DFT results

## w-aluminum nitride, Li substitutional on Al, charge +1, spin 3/2, about C3v symmetry, nucleus: N with 4 Al at 1.87 to 1.94 Å, 3.13 Å from the atom with the most spin
HSE results
¹⁴N Fermi contact hyperfine constant: 0.50 MHz
¹⁴N anisotropic hyperfine constant b (A∥ = a + 2b): 0.26 MHz
¹⁴N quadrupole coupling constant e²qQ/h: 0.29 MHz
η: 0.00
net spin within the atom's Voronoi cell: 0.025 electrons
s-orbital spin population in the atom's PAW sphere: 0.001 electrons

## Si2N2O (Cmc21), B on Si's site next to N on O's site, charge 0, spin 1, about C1 symmetry, nucleus: N with 3 Si at 1.71 to 1.73 Å, 2.79 Å from the atom with the most spin
DD-PBE0 on HSE06 geometries results
¹⁴N Fermi contact hyperfine constant: 2.67 MHz
¹⁴N anisotropic hyperfine constant b (A∥ = a + 2b): 1.11 MHz
¹⁴N quadrupole coupling constant e²qQ/h: -2.22 MHz
net spin within the atom's Voronoi cell: 0.036 electrons

## wurtzite ZnO (P63mc), Li on Zn's site next to N on O's site, charge -1, spin 1/2, about C3v symmetry, nucleus: N with 3 Zn at 1.92 to 1.93 Å and 1 Li at 2.32 Å, part of the defect and with the most spin
DD-PBE0 on HSE06 geometries results
¹⁴N Fermi contact hyperfine constant: 26.4 MHz
¹⁴N anisotropic hyperfine constant b (A∥ = a + 2b): 37.7 MHz
¹⁴N quadrupole coupling constant e²qQ/h: 5.34 MHz
net spin within the atom's Voronoi cell: 0.840 electrons

## zinc blende indium phosphide, N–P complex ($\mathrm{N_{P}}$–$\mathrm{P_{In}}$), charge +1, spin 1/2, about C3v symmetry, nucleus: N with 3 In at 2.21 Å, part of the defect and with the most spin
PBEsol on HSE06 geometries results
remark: this charge is never the stable one
¹⁴N Fermi contact hyperfine constant: 23.7 MHz
¹⁴N anisotropic hyperfine constant b (A∥ = a + 2b): 28.5 MHz
¹⁴N quadrupole coupling constant e²qQ/h: 1.24 MHz
net spin within the atom's Voronoi cell: 0.664 electrons

## wurtzite gallium nitride, Ta substitutional on Ga, charge +1, spin 1/2, about Cs symmetry, nucleus: N with 3 Ga at 1.97 to 1.98 Å and 1 Ta at 2.02 Å, 2.02 Å from the atom with the most spin
HSE results
¹⁴N Fermi contact hyperfine constant: -3.27 MHz
¹⁴N anisotropic hyperfine constant b (A∥ = a + 2b): 1.66 MHz
¹⁴N quadrupole coupling constant e²qQ/h: -1.08 MHz
η: 0.58
net spin within the atom's Voronoi cell: 0.046 electrons
s-orbital spin population in the atom's PAW sphere: -0.001 electrons

## hexagonal boron nitride, O–O complex ($\mathrm{O_{N}}$–$\mathrm{O_{N}}$), at the measured lattice, charge +1, spin 1/2, about Cs symmetry, nucleus: N with 3 B at 1.44 Å, 3.11 Å from the atom with the most spin
r²SCAN on HSE06 geometries results
remark: in a test radical the isotropic part was over 25% off the all-electron value
¹⁴N Fermi contact hyperfine constant: 11.0 MHz
¹⁴N anisotropic hyperfine constant b (A∥ = a + 2b): 2.10 MHz

## beta-silicon nitride (#176), Pd substitutional on Si, charge -1, spin 3/2, about Cs symmetry, nucleus: N with 2 Si at 1.68 Å and 1 Pd at 2.03 Å, 2.03 Å from the atom with the most spin
r²SCAN on HSE06 geometries results
remark: the ground state is unsure; in a test radical the isotropic part was over 25% off the all-electron value
¹⁴N Fermi contact hyperfine constant: 20.2 MHz
¹⁴N anisotropic hyperfine constant b (A∥ = a + 2b): 2.62 MHz

## monoclinic hafnium oxide (#14), N–Zr complex ($\mathrm{N_{O}}$–$\mathrm{Zr_{Hf}}$), charge +2, spin 1/2, on the O site with 3 Hf at a mean 2.08 Å, about C1 symmetry, nucleus: N with 1 O at 1.38 Å, 1 Zr at 2.15 Å and 1 Hf at 2.24 Å, part of the defect and with the most spin
PBEsol on HSE06 geometries results
¹⁴N Fermi contact hyperfine constant: 22.3 MHz
¹⁴N anisotropic hyperfine constant b (A∥ = a + 2b): 35.5 MHz
¹⁴N quadrupole coupling constant e²qQ/h: -6.41 MHz
net spin within the atom's Voronoi cell: 0.698 electrons

## zircon-type ZrSiO$_{4}$, N–vacancy complex ($\mathrm{N_{O}}$–$\mathrm{Vac_{O}}$), charge +2, spin 1/2, about Cs symmetry, nucleus: N with 1 Si at 1.77 Å and 2 Zr at 2.23 to 2.28 Å, part of the defect and with the most spin
PBEsol on HSE06 geometries results
¹⁴N Fermi contact hyperfine constant: 19.0 MHz
¹⁴N anisotropic hyperfine constant b (A∥ = a + 2b): 35.5 MHz
¹⁴N quadrupole coupling constant e²qQ/h: 4.82 MHz
net spin within the atom's Voronoi cell: 0.793 electrons